With RPBE-D3//r2SCAN+rVV10, we obtain for Si(nPr)(OMe)3 adsorbed on amorphous SiO2 with 4.1 Si-CH3 per nm² (coverage 0.69 per nm², intact) (remark: not checked against measurements; one small patch, and a learned potential made the glass) an adsorption energy, negative when adsorption is favourable of -0.77 eV.